First-principles data

## polar orthorhombic (Pca21) Hf0.5Zr0.5O2 with W on 6.25% of the cation sites and compensating vacancies on 3.12% of the cation sites, stress-free, one quasi-random Zr15Hf14W2O64 cell, single domain, axis 1 the long one and 3 along the polarization as counted from fluorite
r²SCAN+rVV10 results
clamped-ion e33: 0.59 C m⁻²
internal-strain part of the piezoelectric stress constant e33: -2.30 C m⁻²
C33 (clamped-ion): 432 GPa

## wurtzite Al0.75Sc0.25N co-doped with Ca (4.17% of cation sites) and Zr (4.17% of cation sites), unstressed single-domain crystal, disorder represented by a single Al32Sc12Zr2Ca2N48 quasirandom cell
r²SCAN+rVV10 results
clamped-ion e33: -0.50 C m⁻²
internal-strain part of the piezoelectric stress constant e33: 2.81 C m⁻²
C33 (clamped-ion): 369 GPa

## polar orthorhombic ZrO2 (space group Pca2₁), coherently strained (011) film, -2% biaxial, single ferroelectric domain, 1-axis long, 3-axis parallel to the fluorite-referenced polarization
r²SCAN+rVV10 results
clamped-ion e33: 0.68 C m⁻²
internal-strain part of the piezoelectric stress constant e33: -2.53 C m⁻²
C33 (clamped-ion): 444 GPa

## polar Pca2₁ phase of ZrO2 with 6.25 cat.% Sr and 6.25 cat.% Mo, zero stress, single Zr28Sr2Mo2O64 SQS, single domain, axis 1 ∥ long axis, axis 3 ∥ P (fluorite reference)
r²SCAN+rVV10 results
remark: functionals disagree widely
clamped-ion e33: 0.63 C m⁻²
internal-strain part of the piezoelectric stress constant e33: -3.45 C m⁻²